First-principles data

BrCl (space group Cmcm), -0.5% biaxial strain parallel to (100); rVV10 (remark: doubtful: it relaxed to a cell whose proportions differ from the given one's by over 8%); energy relative to the unstrained cell: 0.232 meV/atom; mean in-plane stress, positive in tension: -0.236 GPa
ordered PtSe$_{1.5}$Te$_{0.5}$ (space group P3m1), -2% uniaxial strain parallel to [1$\bar{1}$00]; rVV10; volume: 22.8 Å³/atom